{"compound": "amorphous In-Zn-O with In:Zn = 1:2", "system": "Zn atom (bonded to 4 O at 1.89 to 2.09 Å), quenched sample no. 7, free of defects", "method": "HSE06 on r2SCAN geometries", "remark": "such values missed their lab check; a learned potential made the glass", "⁶⁷Zn quadrupole coupling C_Q (eQV_zz/h) [MHz]": -30.2}